Si(111) covered by 1 ML Cl (one per top Si atom), etch step Cl2(g) → Cl (held as an anion, near the surface but with no covalent bond to it) + Cl (on its neighbour Si and a further Si), with the surface's Si-Si parted (the first reaction of Cl2 near the Si-Si back bond of (*Si)3SiCl), 1.15 nm² slab cell
functional: HSE06-D3(BJ)//r2SCAN+rVV10 with a CCSD(T) cluster correction
remark: not checked against measurements
energy of adsorption before the reaction step (negative if bound): -0.14 eV
reaction energy referenced to the separated reactants: 1.70 eV

α-cristobalite SiO$_{2}$(101) with 4.9 single Si-OH groups per nm², reaction O-Zr(C5H5)(NMe2)2* + NH3 → O-Zr(C5H5)(NH2)(NMe2)* + HNMe2 (co-reactant's ligand exchange; following O-H* + ZrCp(NMe2)3 → O-Zr(C5H5)(NMe2)2* + HNMe2; the grafted Zr is bonded to one O of the surface), in-plane supercell area 1.63 nm²
functional: HSE06-D3(BJ)//r2SCAN+rVV10
remark: not checked against measurements
energy of adsorption before reaction, with negative values for bound states: -0.71 eV
energy change from the separated reactants to the separated products, at the energetically preferred site found: 0.08 eV